Calculated properties

compound, space group, functional, remark, result
tetragonal Ga2GeS, "I-42d, #122", optB88-vdW, doubtful: it includes the strain energy of another functional's geometry, formation energy from the elements -0.4 eV atom⁻¹
tetragonal CdBeGe2P4, "I-4, #82", PET-OMAD-S (machine-learned potential), -, bulk modulus B0 79 GPa